[PBEsol] In3Ga2AlSb6 (indium gallium aluminum antimonide) (P3m1, No. 156): K_0 = 46 GPa
[HSE06@PBE] YGaP2 (yttrium gallium phosphide) (P-4m2, No. 115): calculated energy gap = 0.99 eV
[PBEsol] Ba2MgF6 (barium magnesium fluoride) (I4/mmm, No. 139), +0.75% (001) biaxial strain: lowest zone-centre optic mode frequency (negative when imaginary) = 71.14 cm^-1, ε_∞ (isotropic average) = 2.554, zero-frequency electronic refractive index (directional average) = 1.598, optical birefringence (extraordinary minus ordinary) = -0.015
[r²SCAN] AgCNTe (Pnnm) (remark: without LO-TO splitting): highest Γ-point phonon frequency = 2208 cm^-1